| compound | space group | method | cohesive energy by diffusion Monte Carlo [eV per atom] | measured |
|---|---|---|---|---|
| magnesium orthosilicate | Cmc2$_{1}$, orthorhombic | diffusion Monte Carlo on cohesion (with LDA's fixed nodes) | 5.62 | - |
| F$_{5}$SbSr | Pbcm, orthorhombic | diffusion Monte Carlo on cohesion (with LDA's fixed nodes) | 4.45 | - |
| Mg3(BO3)F3 | P63/m | diffusion Monte Carlo on cohesion (with LDA's fixed nodes) | 5.52 | - |
| Mg7SiN6 | Ibam | diffusion Monte Carlo on cohesion (with LDA's fixed nodes) | 4.16 | - |
| perovskite NaSbO3 | Pnma | diffusion Monte Carlo on cohesion (with LDA's fixed nodes) | 4.21 | - |
| cesium oxide | Fm-3m, cubic | diffusion Monte Carlo on cohesion (with LDA's fixed nodes) | 2.49 | Cs2O (R-3m): cohesive energy 723 kJ/mol, or 2.5 eV per atom (atomization energy of the solid, per formula unit) |
| AsS$_{2}$ | P2$_{1}$, monoclinic | diffusion Monte Carlo on cohesion (with LDA's fixed nodes) | 2.97 | - |
| BaAs2P | C2 | diffusion Monte Carlo on cohesion (with LDA's fixed nodes) | 3.48 | - |
| Ca$_{5}$N$_{6}$Si$_{2}$ | C2/m, monoclinic | diffusion Monte Carlo on cohesion (with LDA's fixed nodes) | 4.952 | - |
| Br$_{3}$F$_{6}$HOPSb | Pnma, orthorhombic | diffusion Monte Carlo on cohesion (with LDA's fixed nodes) | 3.36 | - |
| lithium aluminum telluride | I-42d, tetragonal | diffusion Monte Carlo on cohesion (with LDA's fixed nodes) | 3.38 | - |
| pyrophyllite dehydroxylate (Al$_{2}$O$_{11}$Si$_{4}$) | - | diffusion Monte Carlo on cohesion (with LDA's fixed nodes) | 6.498 | - |